Crystal; Case; Theory; Remark; ¹⁷O quadrupole coupling constant (C_Q) [MHz]; Electric-field-gradient (EFG) asymmetry η
a-InGaZnO4 (cooling rate 270 K/ps); "O atom (bonded to 1 Ga and 2 Zn; to 1 In, 1 Ga and 2 Zn without the defect; 2.46 Å from the defect) at an O vacancy (charge +2; the missing O was bonded to 1 Ga and 2 Zn; nearest metals Zn at 2.2 Å, Zn at 2.4 Å, Ga at 2.5 Å, Ga at 2.7 Å and Ga at 2.7 Å)"; DFT-r2SCAN; "such values missed their lab check; a learned potential made the glass; includes a lasting rearrangement of the glass"; 5.29; 0.19